Computed values

With r²SCAN, we obtain for an In atom (bonded to 6 O; 3.89 Å from the defect) at an O vacancy (charge 0; the missing O was bonded to 3 In and 1 Ga; nearest metals Ga at 1.8 Å, In at 1.8 Å, In at 2.2 Å, In at 2.5 Å and Ga at 3.3 Å) in a-InGaO (In:Ga = 1:1) (remark: such values missed their lab check, which had only other elements; a learned potential made the glass) a ¹¹⁵In C_Q of -183 MHz and an EFG asymmetry parameter η of 0.32.
Calculations on an In atom (neighbours O at 2.02, 2.06, 2.06 and 2.09 Å; nearest metal Ga at 3.29 Å; 2.39 Å from the defect) at an O vacancy (charge +2; the missing O was bonded to 1 In, 1 Ga and 1 Zn; nearest metals Ga at 2.1 Å, In at 2.4 Å, Zn at 2.4 Å, Zn at 2.8 Å and In at 3.2 Å) in low-density amorphous structure of InGaZnO4 at 5.24 grams per cubic centimetre with LAK on r²SCAN geometries (remark: such values missed their lab check, which had only other elements; a learned potential made the glass) yield a ¹¹⁵In C_Q of 370 MHz and an EFG asymmetry parameter η of 0.10.